DFT (LDA) gives Cu$_2$AgZn in P4/mmm, No. 123 a density of states within about 0.2 eV of the Fermi level of 0.278 states/eV per atom.

DFT-HSE06 predicts that BaInAl in I4/mmm, No. 139 has a density of states within about 0.2 eV of the Fermi level of 0.424 states/eV per atom, a shear modulus (Hill average) of 18.87 GPa, a Young's modulus (Hill average) of 45.53 GPa, an elastic constant C11 of 47.16 GPa, an elastic constant C12 of 24.40 GPa and an elastic constant C13 of 11.50 GPa.

rMS-RPBEl predicts that BaSrCa$_2$Cu in P4/mmm, No. 123 has a density of states within about 0.2 eV of the Fermi level of 1.006 states/eV per atom.

r²SCAN+rVV10 gives Zr$_3$Te$_4$ in R-3m, No. 166 a density of states within about 0.2 eV of the Fermi level of 0.642 states/eV per atom.

DFT-r2SCAN predicts that hexagonal close-packed iridium has a density of states within about 0.2 eV of the Fermi level of 1.156 states/eV per atom, a shear modulus (Hill average) of 153.6 GPa, a Young's modulus (Hill average) of 405.6 GPa, an elastic constant C11 of 643.4 GPa, an elastic constant C12 of 220.5 GPa and an elastic constant C13 of 253.0 GPa. Measurements on Ir (Fm-3m) find a Young's modulus of 517 GPa. Measurements on Ir (fcc, Fm-3m) find a shear modulus of 210 GPa (293 K).

vdW-DF-C09 predicts that LaIrAs in I41md (-1% biaxial strain in the (100) plane) has a density of states within about 0.2 eV of the Fermi level of 0.604 states/eV per atom.

HSEsol gives MoV in Pm-3m, No. 221 a density of states within about 0.2 eV of the Fermi level of 0.522 states/eV per atom and a mean Fermi velocity of 8.342 10⁵ m/s.

DFT-HSE06 gives IrCu$_8$ in I4/mmm, No. 139 (+0.75% uniaxial strain along [110]) a density of states within about 0.2 eV of the Fermi level of 0.286 states/eV per atom, an energy relative to the unstrained cell of 0.166 meV/atom and a uniaxial stress, positive in tension of 0.504 GPa.

DFT-HSE06 predicts that ordered ZnS$_{0.25}$Se$_{0.5}$Te$_{0.25}$ in P4/mmm, No. 123 has a density of states within about 0.2 eV of the Fermi level of 0.096 states/eV per atom.

MS2 gives Rh$_2$MnAl in P4/mmm, No. 123 a density of states within about 0.2 eV of the Fermi level of 0.533 states/eV per atom, a mean Fermi velocity of 3.090 10⁵ m/s, a spin polarisation near the Fermi level of 49.22 % and a largest spin moment on one atom of 3.591 μB.

LAK gives TiRuRh$_2$ in P4/mmm, No. 123 a density of states within about 0.2 eV of the Fermi level of 1.066 states/eV per atom and a mean Fermi velocity of 3.900 10⁵ m/s.

DFT-HSE06 predicts that SrCaLa$_2$Au in P4/mmm, No. 123 (on the lattice of SrCaLa2Rh) has a density of states within about 0.2 eV of the Fermi level of 1.160 states/eV per atom.

DFT (LDA) predicts that MgAlIn$_2$ in I-4m2, No. 119 (-1.5% biaxial strain in the (001) plane) has a density of states within about 0.2 eV of the Fermi level of 0.398 states/eV per atom, a mean Fermi velocity of 12.89 10⁵ m/s and a mean in-plane stress, positive in tension of -0.836 GPa.

MS2 gives ZrZnAl$_2$ in P4/mmm, No. 123 (at 1.5 GPa) a density of states within about 0.2 eV of the Fermi level of 0.240 states/eV per atom and a mean Fermi velocity of 8.495 10⁵ m/s.

PBEsol+SOC predicts that ScRh$_2$Ag in P4/mmm, No. 123 has a density of states within about 0.2 eV of the Fermi level of 1.251 states/eV per atom.

optB88-vdW gives Hf$_3$ZrCN$_2$ in I4mm, No. 107 (on the lattice of Hf3NbCN2) a density of states within about 0.2 eV of the Fermi level of 0.490 states/eV per atom.